Calculated properties

compound; symmetry; system; method; remark; result
CuAu-I ordered InGaAs2; P-4m2; Ru on Ga's site, an ordered alloy, in its lowest form at each charge; r2SCAN meta-GGA; not checked against measurements; "lowest principal value of the elastic dipole (positive if it expands the crystal) (charge +1, Fermi level at the valence band top) -2.6 eV; middle principal value of the elastic dipole (positive if it expands the crystal) (charge +1, Fermi level at the valence band top) -0.4 eV; highest principal value of the elastic dipole (positive if it expands the crystal) (charge +1, Fermi level at the valence band top) -0.4 eV"
hexagonal La2O3; P-3m1; Sc on La's site, in its lowest form at each charge; HSE06 hybrid DFT; not checked against measurements; "lowest principal value of the elastic dipole (positive if it expands the crystal) (charge 0) -6.9 eV; middle principal value of the elastic dipole (positive if it expands the crystal) (charge 0) -6.9 eV; highest principal value of the elastic dipole (positive if it expands the crystal) (charge 0) -1.2 eV"
zinc blende Si₀.₅Ge₀.₅; -; vacancy on the Ge sublattice paired with a vacancy on the Si sublattice (V_{Ge}–V_{Si}), chemically ordered alloy, most stable configuration at every charge state; HSE06 hybrid DFT; "the spin is unsure; not checked against measurements"; "lowest principal value of the elastic dipole (positive if it expands the crystal) (charge -2, Fermi level at the valence band top) -16.7 eV; middle principal value of the elastic dipole (positive if it expands the crystal) (charge -2, Fermi level at the valence band top) -16.7 eV; highest principal value of the elastic dipole (positive if it expands the crystal) (charge -2, Fermi level at the valence band top) -9.8 eV"
bcc tungsten; -; C interstitial defect (Cᵢ), most stable configuration on the diffusion path; RPBE; the same calculation in PBEsol missed its lab check; "lowest principal value of the elastic dipole (positive if it expands the crystal) 9.1 eV; middle principal value of the elastic dipole (positive if it expands the crystal) 9.1 eV; highest principal value of the elastic dipole (positive if it expands the crystal) 28.0 eV"
rhombohedral perovskite LAO; -; vacancy on the O sublattice paired with a vacancy on the O sublattice (V_{O}–V_{O}), energetically preferred configuration in each charge state; DD-r2SCAN; "rough, as the host's stress is far from linear; not checked against measurements"; "lowest principal value of the elastic dipole (positive if it expands the crystal) (charge 0) -4.9 eV; middle principal value of the elastic dipole (positive if it expands the crystal) (charge 0) -4.0 eV; highest principal value of the elastic dipole (positive if it expands the crystal) (charge 0) 0.9 eV"
diamond cubic Si; Fd-3m; C on Si's site next to interstitial F, in its lowest form at each charge; HSE06 hybrid DFT; -; "lowest principal value of the elastic dipole (positive if it expands the crystal) (charge -1, Fermi level at the valence band top) -11.9 eV; middle principal value of the elastic dipole (positive if it expands the crystal) (charge -1, Fermi level at the valence band top) -11.4 eV; highest principal value of the elastic dipole (positive if it expands the crystal) (charge -1, Fermi level at the valence band top) -10.7 eV"
hcp Ru; P63/mmc; Si on Ru's site next to a vacancy of Ru, in the lowest form on its migration path; DFT (PBEsol); "a rival form or path lies close; this method missed its lab check"; "lowest principal value of the elastic dipole (positive if it expands the crystal) -12.9 eV; middle principal value of the elastic dipole (positive if it expands the crystal) -10.8 eV; highest principal value of the elastic dipole (positive if it expands the crystal) -7.5 eV"
baddeleyite (zirconium dioxide); -; Na interstitial defect (Naᵢ), most stable configuration on the diffusion path; r2SCAN meta-GGA; "a rival form or path lies close; not checked against measurements"; "lowest principal value of the elastic dipole (positive if it expands the crystal) (charge +1, Fermi level at the valence band top) 2.4 eV; middle principal value of the elastic dipole (positive if it expands the crystal) (charge +1, Fermi level at the valence band top) 10.5 eV; highest principal value of the elastic dipole (positive if it expands the crystal) (charge +1, Fermi level at the valence band top) 13.4 eV"